Calculated properties

bare Pt(111), Cl atom (in BCl2; bonded to B, and to Pt of the surface) of the adsorbed product of the step BCl3 → BCl2* + Cl*, coverage 0.94 per nm²
functional: r2SCAN+rVV10
remark: the program warned about the relaxation's electronic state; the product may have lower forms
r(Cl-B): 1.88 Å
adsorbate–surface Cl–Pt bond length: 2.51 Å
vertical position with respect to the top non-H surface atom prior to adsorption: 2.5 Å